First-principles data

Formula  Space group  Method  Remark  Highest optical phonon frequency at Γ [1/cm]
Ba2ClCuO2  No. 166  PET-MAD-S 1.6 (machine-learned potential)  without LO-TO splitting  652